DFT results

Compound  System  Method  Remark  ⁹¹Zr Fermi contact term A_iso [MHz]
monoclinic zirconium oxide  complex of the H interstitial and a substitutional La impurity at the Zr site, charge -1, spin 1/2, about C1 symmetry, nucleus: Zr with 7 O at 2.04 to 2.26 Å, 3.34 Å from the atom with the most spin  DD-PBE0 on HSE06 geometries  hardly checked against measurements for such a metal; this charge is never the stable one; much of the isotropic part may be the PAW potential's error; the isotropic part is numerically unsure by about 3 MHz; the orbital term is left out, and may be large; the isotropic part lacks core polarization  10.4